transition-state theory on optB88-vdW//r2SCAN+rVV10 predicts that the reaction Ru(EtCp)(dmpd) → Ru(dmpd)* + EtCp* (Ru(EtCp)(dmpd) = (2,4-dimethylpentadienyl)(ethylcyclopentadienyl)ruthenium) at a full inhibitor layer of 3-hexyne (bound by hexyne → C6H9* + ½ H2; 2.7 per nm²) on clean copper (111) surface (cell footprint 1.48 nm², gas pressure set to 10 Pa) (remark: not checked against measurements; a surface atom is drawn up, over an unknown barrier; from a constrained structure, not a true saddle; with estimated vibrations) has a log10 of the rate constant of the reaction from the adsorbed state in s⁻¹ (250 °C) of -15.7.
transition-state theory on rev-vdW-DF2//r2SCAN+rVV10 predicts that the reaction [C4H9S]* + ZnEt2 → Et* + [C4H9S]ZnEt* (ZnEt2 = diethylzinc) at a full inhibitor layer of butanethiol (bound by BuSH → C4H9S* + ½ H2; 5.9 per nm²), less one molecule per cell, on bare Mo(110) (1.54 nm² cell, gas at 10 Pa) (remark: not checked against measurements; from a constrained structure, not a true saddle; the top may be a constrained point on the way into the layer; with estimated vibrations) has a log10 of the rate constant of the reaction from the adsorbed state in s⁻¹ (250 °C) of 8.2.
transition-state theory on optB88-vdW//r2SCAN+rVV10 predicts that the reaction Hf(NMe2)4 → HfC8H24N4(H)* (in which the surface's O-H bond parts, with what it took from the surface in brackets; Hf(NMe2)4 = tetrakis(dimethylamido)hafnium) at a full inhibitor layer of octylphosphonic acid (bound by OctPO3H2 + OH* → PC8H17O3* + H* + H2O; 5.0 per nm²) on amorphous HfO2 with 6.7 OH per nm² (1.19 nm² cell, gas at 10 Pa) (remark: not checked against measurements; from a constrained structure, not a true saddle; one patch of a glass that a learned potential made; the reference layer relaxed to a lower form; with estimated vibrations) has a log10 of the rate constant of the reaction from the adsorbed state in s⁻¹ (250 °C) of -92.1.
transition-state theory on optB88-vdW//r2SCAN+rVV10 predicts that the reaction MoO2Cl2 → MoO2Cl* + Cl* at a full inhibitor layer of butanethiol (bound by BuSH → C4H9S* + ½ H2; 6.1 per nm²), less one molecule per cell, on bare W(110) (1.48 nm² cell, gas at 10 Pa) (remark: not checked against measurements; from a constrained structure, not a true saddle; the adsorbed precursor is ionized, so this holds only at about one per cell; the inhibitors move aside, over an unknown barrier; the reference layer relaxed to a lower form; the top may be a constrained point on the way into the layer; with estimated vibrations) has a log10 of the rate constant of the reaction from the adsorbed state in s⁻¹ (400 °C) of 11.0.
transition-state theory on HSE06-D3(BJ)//r2SCAN+rVV10 gives the reaction MoCl5 → MoCl4* + Cl* (opening one of the surface's Si-O bonds) on α-cristobalite SiO2(101) with 4.9 OCH3 per nm² (1.63 nm² cell, gas at 10 Pa) (remark: r2SCAN+rVV10 missed its lab check on sticking probabilities; a lower path may exist; with estimated vibrations) a log10 of the rate constant of the reaction from the adsorbed state in s⁻¹ (250 °C) of -18.0.
transition-state theory on optB88-vdW//r2SCAN+rVV10 gives the reaction MoF6 → MoF5* + F* (opening one of the surface's Si-Ge bonds) on hydrogen-passivated Si₀.₅Ge₀.₅(100)-(2×1) surface with a single H on every dimer atom (cell footprint 1.22 nm², gas pressure set to 10 Pa) (remark: r2SCAN+rVV10 missed its lab check on sticking probabilities; a spin crossing wasn't calculated; an electron probably moves on adsorption; from a constrained structure, not a true saddle; its electronic state is in doubt; one random arrangement of the alloy; the path was followed in a higher electronic state; with estimated vibrations) a log10 of the rate constant of the reaction from the adsorbed state in s⁻¹ (250 °C) of 1.5.
transition-state theory on optB88-vdW//r2SCAN+rVV10 predicts that the reaction [C6H5N]H* + MoO2Cl2 → [C6H5N]MoOCl2(OH)* at a full inhibitor layer of aniline (bound by aniline → C6H6N* + ½ H2; 3.3 per nm²) on clean ruthenium (10-10) surface (cell footprint 0.92 nm², gas pressure set to 10 Pa) (remark: not checked against measurements; an unconfirmed saddle; its electronic state is in doubt; r2SCAN+rVV10's magnetism here may be an artefact; with estimated vibrations) has a log10 of the rate constant of the reaction from the adsorbed state in s⁻¹ (400 °C) of 2.6.
transition-state theory on HSE06-D3(BJ)//r2SCAN+rVV10 gives the reaction [C6H6N]* + ZnEt2 → Et* + [C6H6N]ZnEt (ZnEt2 = diethylzinc) at a full inhibitor layer of aniline (bound by aniline + OH* → C6H6N* + H2O; 4.5 per nm²) on a-Al₂O₃ with an OH site density of 7.2 sites/nm² (cell footprint 1.11 nm², gas pressure set to 10 Pa) (remark: not checked against measurements; a higher saddle may lie on the way; one patch of a glass that a learned potential made; the slab has a lower form; with estimated vibrations) a log10 of the rate constant of the reaction from the adsorbed state in s⁻¹ (250 °C) of -13.0.
transition-state theory on rev-vdW-DF2//r2SCAN+rVV10 gives the reaction [C2H6N]* + Ru(cymene)(chd) → [C2H6N]Ru(cymene)* + chd (Ru(cymene)(chd) = (1,3-cyclohexadiene)(p-cymene)ruthenium) at a full inhibitor layer of bis(dimethylamino)dimethylsilane (bound by SiMe2(NMe2)2 → SiC4H12N* + C2H6N*; 1.1 per nm²), less one molecule per cell, on clean TiN (100) facet (cell footprint 1.78 nm², gas pressure set to 10 Pa) (remark: not checked against measurements; from a constrained structure, not a true saddle; its electronic state is in doubt; with estimated vibrations) a log10 of the rate constant of the reaction from the adsorbed state in s⁻¹ (250 °C) of -24.9.
transition-state theory on HSE06-D3(BJ)//r2SCAN+rVV10 predicts that the reaction Cl* + MoF6 → F* + MoF5Cl on β-Si3N4(0001) with 6.0 Cl and 6.0 NH per nm² (1.50 nm² cell, gas at 10 Pa) (remark: r2SCAN+rVV10 missed its lab check on sticking probabilities; with estimated vibrations) has a log10 of the rate constant of the reaction from the adsorbed state in s⁻¹ (250 °C) of -7.2.
transition-state theory on optB88-vdW//r2SCAN+rVV10 gives the reaction RuCpEt(CO)2 → C9H9O2Ru* + H* (by C-H scission; RuCpEt(CO)2 = dicarbonyl(cyclopentadienyl)(ethyl)ruthenium) on wurtzite CoO(0001) with 5.7 bridging OH per nm² (a model of cobalt's native oxide) (1.40 nm² cell, gas at 10 Pa) (remark: r2SCAN+rVV10 missed its lab check on sticking probabilities; a lower path may exist; this method nearly closes the oxide's gap; with estimated vibrations) a log10 of the rate constant of the reaction from the adsorbed state in s⁻¹ (250 °C) of 0.6.